Relaxed structures from a DFT study of As on Te's site next to Cl on Te's site in CdTe (F-43m)

They can include metastable forms, forms that only their symmetry keeps from distorting, and reference structures, such as a clean host or a free molecule. Many lattices were held, and may come from another functional. Learned potentials proposed many of the starting structures, and made any amorphous part.

A supercell with the defect (1 As, 108 Cd, 1 Cl and 106 Te atoms), relaxed in r2SCAN:
216
Lattice="0 0 19.6721 0 19.6724 0 -19.6724 0 0" pbc="T T T"
Cd -19.604 0.039 0.004
Cd -6.56 6.561 -0.001
Cd -16.405 16.399 0.005
Cd -6.572 19.646 0.005
Te -11.478 1.641 1.636
Te -4.877 1.597 1.622
Te -14.757 4.917 1.64
Te -8.18 4.901 1.641
Te -1.639 4.929 1.637
Te -18.032 8.2 1.637
Te -11.479 8.195 1.642
Te -4.919 8.199 1.634
Te -14.776 11.492 1.642
Te -8.202 11.469 1.638
Te -1.625 11.478 1.613
Te -18.097 14.769 1.596
Te -11.48 14.75 1.635
Te -4.919 14.761 1.629
Te -14.75 18.03 1.637
Te -8.221 18.029 1.636
Te -18.023 1.65 1.678
Cl -1.436 18.238 1.845
Cd -3.276 13.088 3.235
Cd -16.352 0.007 3.285
Cd -9.849 0.003 3.281
Cd -3.245 0.042 3.319
Cd -19.664 3.323 3.285
Cd -13.108 3.288 3.276
Cd -6.53 3.252 3.269
Cd -16.389 6.572 3.274
Cd -9.826 6.553 3.272
Cd -3.282 6.571 3.278
Cd -6.555 9.837 3.275
Cd -0.007 9.846 3.263
Cd -13.124 9.851 3.27
Cd -16.438 13.15 3.252
Cd -9.835 13.118 3.273
Cd -19.605 16.4 3.315
Cd -13.113 16.389 3.278
Cd -6.571 16.399 3.252
Te -8.186 1.631 4.91
Te -1.599 1.65 4.929
Te -14.739 1.651 4.93
Te -18.022 4.936 4.93
Te -11.468 4.92 4.919
Te -4.913 4.911 4.91
Te -14.753 8.206 4.919
Te -8.194 8.196 4.916
Te -1.638 8.202 4.916
Te -18.042 11.487 4.907
Te -11.476 11.481 4.915
Te -4.914 11.483 4.911
Te -14.768 14.754 4.906
Te -8.188 14.759 4.91
Te -1.66 14.79 4.868
Te -11.478 18.03 4.92
Te -4.876 18.016 4.875
Te -18.023 18.071 4.928
Cd -13.123 13.12 6.549
Cd -0.012 13.142 6.526
Cd -6.53 19.663 6.529
Cd -19.664 0.006 6.6
Cd -13.108 -0.002 6.567
Cd -16.388 3.287 6.565
Cd -9.827 3.276 6.554
Cd -3.281 3.282 6.56
Cd -13.113 6.563 6.555
Cd -6.555 6.555 6.552
Cd -0.004 6.572 6.564
Cd -9.837 9.839 6.552
Cd -3.279 9.843 6.554
Cd -16.401 9.85 6.551
Cd -6.554 13.116 6.553
Cd -16.393 16.388 6.559
Cd -9.832 16.391 6.556
Cd -3.272 16.391 6.573
Te -11.468 1.64 8.199
Te -4.913 1.631 8.19
Te -18.022 1.65 8.214
Te -14.749 4.924 8.203
Te -8.192 4.917 8.195
Te -1.637 4.917 8.196
Te -18.032 8.206 8.199
Te -11.474 8.199 8.197
Te -4.916 8.196 8.192
Te -14.757 11.481 8.195
Te -8.196 11.478 8.192
Te -1.637 11.493 8.181
Te -18.044 14.758 8.189
Te -11.477 14.755 8.193
Te -4.916 14.754 8.196
Te -14.757 18.033 8.196
Te -8.179 18.035 8.179
Te -1.638 18.031 8.208
Cd -3.282 -0.001 9.848
Cd -13.113 3.277 9.841
Cd -6.554 3.274 9.832
Cd -0.003 3.285 9.85
Cd -16.397 6.562 9.84
Cd -9.835 6.558 9.836
Cd -3.279 6.56 9.838
Cd -13.118 9.839 9.835
Cd -6.557 9.838 9.834
Cd -0.005 9.85 9.834
Cd -16.402 13.118 9.835
Cd -9.836 13.116 9.836
Cd -3.272 13.117 9.845
Cd -13.118 16.39 9.839
Cd -6.559 16.393 9.838
Cd -16.389 19.668 9.85
Cd -9.826 19.665 9.831
Cd -0.004 16.383 9.854
Te -14.753 1.64 11.485
Te -8.194 1.637 11.474
Te -1.638 1.636 11.481
Te -18.032 4.92 11.485
Te -11.474 4.918 11.478
Te -4.916 4.913 11.475
Te -14.754 8.199 11.477
Te -8.196 8.196 11.474
Te -1.638 8.197 11.475
Te -18.037 11.481 11.477
Te -11.478 11.477 11.475
Te -4.919 11.475 11.473
Te -14.763 14.758 11.478
Te -8.193 14.75 11.477
Te -1.641 14.75 11.489
Te -18.032 18.031 11.479
Te -11.478 18.036 11.474
Te -4.918 18.028 11.478
Cd -16.401 3.273 13.128
Cd -9.837 3.274 13.116
Cd -3.279 3.276 13.12
Cd -13.118 6.557 13.117
Cd -6.557 6.556 13.115
Cd -0.006 6.556 13.127
Cd -16.4 9.838 13.116
Cd -9.838 9.837 13.115
Cd -3.274 9.844 13.121
Cd -19.667 13.113 13.144
Cd -13.126 13.113 13.115
Cd -6.542 13.122 13.13
Cd -16.412 16.382 13.134
Cd -9.843 16.387 13.109
Cd -3.296 16.382 13.136
Cd -13.124 19.663 13.129
Cd -6.555 19.67 13.115
Cd -0.007 19.657 13.124
Te -8.202 18.032 14.748
Te -18.042 1.628 14.766
Te -11.476 1.636 14.759
Te -4.914 1.632 14.761
Te -14.757 4.916 14.759
Te -8.196 4.913 14.756
Te -1.637 4.902 14.772
Te -18.037 8.198 14.759
Te -11.478 8.197 14.756
Te -4.919 8.194 14.753
Te -14.765 11.48 14.758
Te -8.197 11.474 14.752
Te -1.654 11.482 14.761
Te -4.894 14.724 14.78
Te -18.059 14.778 14.779
Te -11.482 14.754 14.755
Te -14.775 18.035 14.77
Te -1.625 18.006 14.757
Cd -0.012 3.248 16.419
Cd -13.123 3.271 16.397
Cd -6.554 3.275 16.393
Cd -16.402 6.557 16.395
Cd -9.837 6.557 16.393
Cd -3.272 6.567 16.394
Cd -13.126 9.837 16.391
Cd -19.667 9.866 16.39
Cd -6.542 9.852 16.399
Cd -16.431 13.112 16.39
Cd -9.836 13.114 16.392
Cd -13.13 16.388 16.394
Cd -6.552 16.384 16.362
Cd -16.438 19.646 16.427
Cd -3.276 19.629 16.366
Cd -9.835 19.667 16.395
Cd -3.12 13.228 16.506
Cd -0.159 16.264 16.497
Te -14.769 1.627 18.033
Te -8.189 1.632 18.038
Te -18.044 4.911 18.037
Te -11.477 4.914 18.034
Te -4.916 4.918 18.032
Te -14.764 8.199 18.037
Te -8.194 8.198 18.029
Te -1.641 8.211 18.029
Te -11.482 11.476 18.032
Te -4.895 11.501 18.003
Te -8.188 14.749 18.028
As -1.593 14.716 17.994
Te -14.773 14.754 18.033
Te -18.097 17.99 18.048
Te -11.48 18.029 18.029
Te -4.919 18.023 18.04
Te -1.66 1.59 18.068
Te -18.059 11.501 18.056
Cd -3.401 15.977 19.255
Cd -0.159 13.218 19.542
Cd -13.114 0 19.667
Cd -16.393 3.281 19.667
Cd -9.832 3.278 19.669
Cd -3.272 3.295 19.668
Cd -13.119 6.561 19.668
Cd -0.004 6.577 19.661
Cd -9.843 9.831 19.665
Cd -16.412 9.856 19.659
Cd -3.296 9.858 19.66
Cd -13.13 13.117 19.666
Cd -6.552 13.084 19.663
Cd -9.843 16.375 19.653
